Computed values

compound & space group & method & result \\
\hline
CuInZrS3 & P2_1/m, monoclinic & r²SCAN & mean electron effective mass 0.98 m_e \\
Cr2MoF8 & C2/m, monoclinic & r²SCAN+U & states at the Fermi level per eV per atom of its element (Cr 3d) 0.41; states at the Fermi level per eV per atom of its element (Mo 4d) 0.007; states at the Fermi level per eV per atom of its element (F 2p) 0.019 \\
Pd8Sb2Te & C2/m, monoclinic & r²SCAN & plasma frequency 3.73 eV; rms Fermi velocity 4.83 ×10⁵ m/s; resistivity times mean free path 18.6 ×10⁻¹⁶ Ω m²; lowest plasma frequency 2.82 eV; highest plasma frequency 4.17 eV; resistivity times mean free path along best axis 14.8 ×10⁻¹⁶ Ω m² \\
AmScSb & P4/nmm, tetragonal & r²SCAN+rVV10 & wavelength (dip in reflectance) 550 nm; reflectance (dip in reflectance) 30 % \\
BaPt3Ge3 & Pm-3n, cubic & r²SCAN & interband ε2 (3 eV) 5.9; interband ε2 (5 eV) 6.5 \\
BaAgAu2Ga2 & P-3m1, trigonal & r²SCAN & absorption of a small sphere in water (400 to 700 nm) 20 μm²/μm³; absorption of a small sphere in water (700 to 1350 nm) 3.6 μm²/μm³ \\
C5H11F4N2P & P-1, triclinic & r²SCAN+rVV10 shifted to the HSE06 gap & refractive index at 589 nm (at 23° from c) 1.52; refractive index at 589 nm (at 46° from b) 1.59; refractive index at 589 nm (at 35° from a) 1.71 \\
PdRhTiSe4 & Cm, monoclinic & r²SCAN & nearest neighbours (Ti–Se) 2.44 Å; nearest neighbours (Rh–Se) 2.51 Å; nearest neighbours (Pd–Se) 2.53 Å \\
Ni9Al2Sn & P4/mmm, tetragonal & r²SCAN & site moments (Al) -0.03 μB \\
GdNi2As2 & I4/mmm, tetragonal & r²SCAN & largest spin moment within a sphere 7.07 μB \\
TaPd8Au2 & C2/m & r²SCAN & states at the Fermi level per eV per atom of its element (Ta 5d) 0.50; states at the Fermi level per eV per atom of its element (Pd 4d) 0.21; states at the Fermi level per eV per atom of its element (Au 5d) 0.087 \\
SrAgAu & C2/m & r²SCAN & bulk modulus 56 GPa \\
Zn2Al3 & C2/m, monoclinic & r²SCAN & unscreened plasma energy of free electrons 9.32 eV; least unscreened plasma energy over polarisations 8.46 eV; lowest plasmon 14.65 eV; plasmonic quality −ε1/ε2 at 633 nm 1.9; sunlight absorbed by an opaque piece 10 %; daylight through a 10 nm film 9 % \\
Ni3MoTe4 & P-43m, cubic & r²SCAN & site moments (Ni) 0.37 μB; site moments (Mo) 0.14 μB; site moments (Te) 0.03 μB \\
Au2ZnAl & Cm, monoclinic & r²SCAN & formation energy -0.28 eV/atom \\
Sr2HfZrAs4 & P2/m, monoclinic & r²SCAN & wavelength (dip in reflectance) 440 nm; reflectance (dip in reflectance) 26 % \\